According to r2SCAN with a full core hole, an O atom (of a hydroxyl; neighbours Zn at 2.00 Å (which has 4 O), Zn at 2.15 Å (4 O), In at 2.18 Å (6 O); H at 0.979 Å; 0.98 Å from the defect) at interstitial H (charge +1; as a hydroxyl; nearest metals Zn at 2.5 Å, Zn at 2.5 Å, In at 2.6 Å, Zn at 2.7 Å and Ga at 3.1 Å) in InGaZnO4 in the amorphous phase (1 eV broadening, energy scale calibrated to ZnO's measured peak) (remark: such values missed their lab check; a learned potential made the glass; includes a lasting rearrangement of the glass) has an O K-edge XANES onset energy at σ = 0.25 Mb of 533.77 eV, an O K-edge XAS intensity-weighted average energy (IWAE, 528–548 eV) of 539.38 eV, a photon energy of the 1st of 2 absorption maxima at the oxygen K edge of 537.0 eV and an O K-edge absorption peak energy (2nd of 2 peaks) of 538.3 eV.